low-density amorphous InGaZnO4 (5.53 g/cm³), In atom (neighbours O at 2.12, 2.15 and 2.17 Å; H at 1.78 Å; nearest metal Ga at 3.34 Å; 1.78 Å from the defect) at an O vacancy with one H 2.6 Å away (charge 0; as H on metal; the missing O was bonded to 4 In; the metals nearest to the vacant site are In at 2.1 Å, In at 2.2 Å, In at 2.6 Å, In at 2.7 Å and Ga at 3.6 Å) by LAK on r²SCAN geometries (remark: not checked against measurements; a learned potential made the glass; the isotropic part lacks core polarization; this form is never the stable one in HSE06) → isotropic ¹¹⁵In HFCC 635 MHz, A_min(¹¹⁵In) (hyperfine principal value of smallest magnitude) 566 MHz, ¹¹⁵In hyperfine coupling tensor principal component (intermediate in magnitude) 567 MHz, largest-magnitude eigenvalue of the In-115 hyperfine matrix 773 MHz